Formula, Space group, System, Method, Remark, Result
W(CH3)6* → W(CH3)5* + CH3* step on Si-terminated tetragonal-phase WSi2(112) at an H pre-coverage of 7.2 nm⁻², -, 1.24 nm² surface supercell, harmonic transition-state theory on RPBE//rev-vdW-DF2, "any barrier to entering the layer is left out; may be too fast, as any rise to the separated fragments isn't counted", decadic logarithm of the reactive sticking coefficient at 300 °C in the absence of blocking by the layer -14.9
the gas-phase abstraction W((CH3)3CN)2(N(CH3)2)2 + OH → W(CH3C(CH2)(CH3)N)((CH3)3CN)(N(CH3)2)2 + H2O, -, -, r²SCAN-D4//ωB97X-D3(BJ), the same calculation in ωB97M-V missed its lab check on activation energies, enthalpy of the doublet transition state relative to the separated reactants at 298 K -41.9 kJ/mol
single F atom adsorbed on a free-standing 2H-MoS2 monolayer at +4% biaxial strain, -, -, rev-vdW-DF2, depends on the cell's size; such values missed their lab check, "acceptor level (0/-) above E_v 0.76 eV; acceptor level (0/-) below E_c 0.14 eV; Fermi-level position of the 0/-1 charge-state transition, with the vacuum level as zero -5.17 eV"
"TaBr5 + SiHCl → Ta(SiHBrCl)Br4 (insertion, gas phase)", -, -, collision theory for hard spheres 5 Å across, "not checked against measurements; no saddle was found, and the real rate may be far lower; may be far slower at low pressure", "upper limit to log₁₀ k at 100 °C (high-pressure limit, k in cm³ molecule⁻¹ s⁻¹) -9.5; upper limit to log₁₀ k at 200 °C (high-pressure limit, k in cm³ molecule⁻¹ s⁻¹) -9.5; upper limit to log₁₀ k at 300 °C (high-pressure limit, k in cm³ molecule⁻¹ s⁻¹) -9.4; upper limit to log₁₀ k at 400 °C (high-pressure limit, k in cm³ molecule⁻¹ s⁻¹) -9.4"
zinc(II) oxide, -, "Li-vacancy pair (LiZn–VO), charge 0, spin 1/2, about Cs symmetry, nucleus: O with 4 Zn at 1.94 to 2.00 Å, 3.22 Å from the atom with the most spin, mean of 2 alike", HSE06, this charge is never the stable one, ¹⁷O A-tensor eigenvalue of smallest magnitude -19.8 MHz; intermediate-magnitude principal value of the ¹⁷O hyperfine tensor -19.9 MHz; largest-magnitude principal value of the ¹⁷O hyperfine tensor -34.9 MHz; A_iso^core(¹⁷O) 3.76 MHz
"O monovacancy near the interface of Al2O3-capped, Ga-terminated GaAs(001)", -, "0.1 Å into the amorphous Al2O3 from interface 2, the lower cation-terminated (001) face of GaAs against Al2O3, at a site bonded to 1 Al + 2 Ga", HSE06, one site in one model; one charge is only metastable; the glass itself may hold the carrier; this method missed its lab check; includes rebonding, position of the vertical -2 → -1 level above the top of the valence band of GaAs 0.98 eV; ionic relaxation energy in charge state -1 after a vertical transition from charge state -2 0.63 eV; ΔQ (-1/-2) 4.6 amu^½ Å
Ru2Al3, I4/mmm, S trapped at a vacancy of Ru, r²SCAN+rVV10 on rescaled r²SCAN geometries, not checked against measurements, base-10 logarithm of the number of vacancies per host atom needed to bind half of the sulfur atoms at 100 °C -46.9; base-10 logarithm of the number of vacancies per host atom needed to bind half of the sulfur atoms at 400 °C -26.3; base-10 logarithm of the number of vacancies per host atom needed to bind half of the sulfur atoms at 800 °C -16.8
"In-Ga-Zn oxide (amorphous, 1:3:6 metal atomic ratio)", -, "Zn atom (bonded to 4 O; 2.88 Å from the defect) at interstitial H (charge -1; as H on metal; nearest metals Zn at 1.7 Å, Ga at 1.9 Å, Zn at 2.1 Å, Ga at 2.4 Å and Zn at 2.9 Å)", r²SCAN, "not checked against measurements; a learned potential made the glass; usually not the lowest form at this charge; without the cell's charged background, about 0.2 eV higher per unit of positive charge; with the core hole its sign may differ", "initial-state Zn 1s binding energy relative to the average for zinc in the defect-free film -0.17 eV; Zn 1s BE shift (initial state only, same atom, defective minus pristine) -0.02 eV"
V on Ru's site in amorphous Ru37Ta37N26, -, mean over sites, r²SCAN, not checked against measurements; a learned potential made the glass; only 2 sites gave a value, substitutional energy with respect to bulk vanadium and bulk ruthenium -0.15 eV
"hydroxylated m-HfO2(-111) surface (OH coverage: 2.3 nm⁻² terminal, 2.3 nm⁻² bridging)", -, "band of the bend of OH bonded to two Hf (one mode per cell) at the reacting site after the step O-MoF5* + H2O → O-MoF4(OH)* + HF (earlier: MoF6 binds at O-H and loses F as HF), 1.3 nm² supercell", r²SCAN+rVV10, "not checked against measurements; other bonds also changed, which the equation doesn't show; the product may have lower forms", infrared band strength per cell for out-of-plane polarisation 5.5 km/mol
gaseous LaCl2, -, name: lanthanum dichloride, G0W0@ωB97X-D3(BJ)//ωB97X-D3(BJ), not checked against measurements, "binding energy of occupied level 1, counted from the highest, with levels of like energy grouped 6.1 eV; binding energy of occupied level 2, counted from the highest, with levels of like energy grouped 11.2 eV; binding energy of occupied level 3, counted from the highest, with levels of like energy grouped 11.4 eV; binding energy of occupied level 4, counted from the highest, with levels of like energy grouped 11.7 eV; binding energy of occupied level 5, counted from the highest, with levels of like energy grouped 11.9 eV; binding energy of occupied level 6, counted from the highest, with levels of like energy grouped 23.0 eV"
bixbyite scandia, -, "F-H pair (F_O–H_i), charge 0, C1 symmetry, atom: the defect's F, with 4 Sc and 1 O as neighbours", r²SCAN, -, largest eigenvalue of the on-site force-constant matrix (all other atoms held fixed) 10.2 eV/Å²; middle eigenvalue of the on-site force-constant matrix with all other atoms held fixed 6.20 eV/Å²; self-force constant along the softest principal axis with the rest of the lattice frozen 3.31 eV/Å²
"ScBr3 + CH3 → ScBr2 + CH3Br (abstraction, gas phase)", -, -, transition-state theory with Eckart tunneling on CCSD(T)//ωB97X-D3(BJ), "not checked against measurements; in ωB97M-V at 300 °C it's limited by the products' separation, so only an upper bound; its basis overbinds saddles with such heavy atoms, so the barrier is probably too low", log₁₀[k_∞(100 °C)/(cm³ molec⁻¹ s⁻¹)] -31.1; log₁₀[k_∞(200 °C)/(cm³ molec⁻¹ s⁻¹)] -26.5; log₁₀[k_∞(300 °C)/(cm³ molec⁻¹ s⁻¹)] -23.5; log₁₀[k_∞(400 °C)/(cm³ molec⁻¹ s⁻¹)] -21.4
amorphous In-Zn-O with In:Zn = 1:3, -, "O atom (bonded to 1 In and 3 Zn; 3.87 Å from the defect) at an O vacancy holding two H (charge 0; as two H on metals; the missing O was bonded to 1 In and 3 Zn; nearest metals In at 2.0 Å, Zn at 2.1 Å, Zn at 2.1 Å, Zn at 2.3 Å and In at 3.3 Å)", r²SCAN, not checked against measurements; a learned potential made the glass; with the core hole its sign may differ, "initial-state O 1s binding energy relative to the average for oxygen in the defect-free film 0.02 eV; O 1s BE shift (initial state only, same atom, defective minus pristine) -0.17 eV"
zirconium monocarbide, Fm-3m, "dissolved W, rich limits from the elemental reference phases or the onset of spontaneous vacancy formation, neglecting secondary compound phases", r²SCAN, not checked against measurements, "Q_int (equilibrium, Zr-rich, from the most stable site) 8.96 eV; Q_int (equilibrium, C-rich, from the most stable site) 10.10 eV"
amorphous InGaZnO4 quenched at 3 K/ps, -, "Zn atom (bonded to 5 O; 3.84 Å from the defect) at an O vacancy holding one H (charge -1; as H on metal; the missing O was bonded to 1 In, 1 Ga and 1 Zn; nearest metals Ga at 1.6 Å, In at 1.9 Å, Zn at 1.9 Å, Ga at 3.2 Å and In at 3.5 Å)", r²SCAN, "such values missed their lab check; a learned potential made the glass; metals trap two of the electrons, and in HSE06 such forms are almost never as stable as charge +1; includes a lasting rearrangement of the glass", ⁶⁷Zn quadrupole coupling constant (C_Q) -35.6 MHz; quadrupole asymmetry parameter η 0.76